Simulation summary

## Sb4 V5 (I4/m)
DFT-r2SCAN results
electronic density of states near the Fermi level (within about 0.4 eV): 0.686 states/eV per atom

## As2 Ga3 Sb1(10-10) (P31m), 12.3 Å film
DFT-HSE06 results
computed E_g^dir: 1.518 eV

## Nb3V8Ru (R3m), Ta substituting for Nb (next to 3 Nb, 1 Ru and 12 V), 11.1% Ta
r²SCAN+SOC results
electronic density of states near the Fermi level (within about 0.4 eV): 0.791 states/eV per atom

## ZrTi4Ir (C2/m), (010) surface, 6.7 Å film
HSE12 results
remark: doubtful: it includes the strain energy of another functional's geometry
γ_surf: 2.2 J/m²

## Nb3 V8 Zr1 (P3m1), Hf_V defect (site 2 of 4), 1 in 24
DFT (LDA) results
electronic density of states near the Fermi level (within about 0.4 eV): 1.177 states/eV per atom

## SrRh2Ga2 (I4/mmm), neutral Sr vacancy, 25-atom cell, from the pure elements
r²SCAN+SOC results
remark: doubtful: it includes the strain energy of another functional's geometry
formation energy E_f: 3.8 eV

## SrAgGa6 (P4/mmm)
rMS-RPBEl results
mean atomic volume: 20 Å3/atom

## Ge2 Ir1 Ni1(110) (Pmc21), 9.1 Å film
TASK results
computed energy gap: 0.0 eV

## Ti2SbTe2 (R-3m)
r²SCAN+SOC results
electronic density of states near the Fermi level (within about 0.2 eV): 0.617 states/eV per atom

## Al1 Cu4 Ge3 Sr2 (C222), Pd_Cu defect (site 3 of 3), 1 in 12
DFT-PBEsol results
electronic density of states near the Fermi level (within about 0.4 eV): 0.416 states/eV per atom

## Al8AsSb7 (P3m1), Ge substituting for Al (site 6 of 8), 1 in 32
DFT-r2SCAN results
remark: doubtful: the moment doesn't fit the electron count, so bands are partly filled on this k-mesh
net μ_spin per cell: 0.556 μ_B
maximum spin magnetic moment on a single atom: 0.079 μ_B

## Au4 Fe1 Mn1 Zn2 (P4/mmm)
MS2 results
remark: doubtful: it includes the strain energy of another functional's geometry
mixing energy relative to MnAu2Zn and FeAu2Zn in the Fm-3m structure: -3.918 meV/atom

## BaSr2Sc2O6 (I4/mmm), (101) surface, 4.0 Å film
HSEsol results
CBM depth below vacuum: 1.3 eV

## α-Sr2VO4(100), 9.4 Å film
DFT-PBEsol results
γ_surf: 1.1 J/m²

## Nb11ReAl4 (Cc), far pair
DFT-PBEsol results
remark: doubtful: the cell, or its vacuum, may be too small for this result
pair binding energy (negative = bound): -0.064 eV

## Ir1 Ti3 (Immm), Ti_Ir^{0} defect, 36-atom cell
r²SCAN+SOC results
electronic density of states near the Fermi level (within about 0.4 eV): 1.051 states/eV per atom

## Ag1 In1 Y4 (P4/mmm)
PET-OMat-S (machine-learned potential) results
bulk modulus: 49 GPa

## Au6 Ca1 Ge2 (P4/mmm), Ca_i^{0} defect, 36-atom cell, from the pure elements
DFT-HSE06 results
remark: doubtful: it includes the strain energy of another functional's geometry
formation energy E_f: 0.4 eV

## copper(I) dicyanamide (Cmcm), Al_C defect, 1 in 12
rVV10 results
ΔE_sub: 0.1 eV

## Sr2AgZn (Pm)
vdW-DF2 results
electronic density of states near the Fermi level (within about 0.4 eV): 0.699 states/eV per atom

## diphosphorus trisulfide (Pmn21), nanosheet, 3 layers
DFT (LDA) results
CBM depth below vacuum: 3.8 eV

## Sn1 Te8 Ti4 (R-3m), C_i^{0} defect, 26-atom cell
HISS results
remark: doubtful
net μ_spin per cell: 2 μ_B
maximum spin magnetic moment on a single atom: 0.972 μ_B

## CuIrS2 (P21/m), Pt substituting for Ir, 1 in 8
rVV10 results
remark: doubtful: it includes the strain energy of another functional's geometry
ΔE_sub: 0.6 eV

## TlYbS2 (R-3m)
DFT-r2SCAN results
electronic density of states near the Fermi level (within about 0.4 eV): 0.498 states/eV per atom

## Cl6 Lu1 Na3 (R-3), Cl_i^{0} defect, 30-atom cell
r²SCAN50 results
net μ_spin per cell: 1 μ_B
maximum spin magnetic moment on a single atom: 0.416 μ_B

## Al8 C2 O3 S5 (P1)
DFT-PBEsol results
electron band mass: 0.30 m₀

## Sc3Ru2Ir (P-3m1), (10-10) surface, 7.8 Å film
DFT-r2SCAN results
E_vac − E_F: 3.7 eV

## Cu6 Ta1 Ti2(11-20) (P6/mmm), 10.9 Å film
DFT-HSE06 results
E_vac − E_F: 4.8 eV

## orthorhombic copper germanium selenide, vanadium substitutional on copper, 1 in 10
DFT-r2SCAN results
cell length a: 4.101 angstrom
b: 11.74 angstrom
lattice parameter c: 5.469 angstrom
mean distance between the dopant and its 4 nearest neighbours: 2.461 angstrom
atomic volume change ΔΩ/Ω_0: 1.697 %

## MgO2 (Pa-3), Na substituting for Mg, 1 in 16
DFT-PBEsol results
net μ_spin per cell: 1 μ_B
maximum spin magnetic moment on a single atom: 0.053 μ_B

## potassium trifluoroargentate(II) (Pnma), (100) surface, 9.2 Å film
AM05 results
E_vac − E_F: 6.2 eV

## HgS (P42/mnm), (100) surface, 14.3 Å film
HSEsol+SOC results
computed energy gap: 1.0 eV
measured: bulk HgS (P3121): band gap 2.1 eV (red form)